{"formula": "S", "sg": "Pa-3", "case": "(413) surface", "xc": "r²SCAN+D4", "surface energy [J/m2]": 0.14}
{"formula": "Zn2BeWN4", "sg": "I-4", "xc": "r2SCAN meta-GGA", "shear modulus [GPa]": 85, "Young's modulus [GPa]": 219}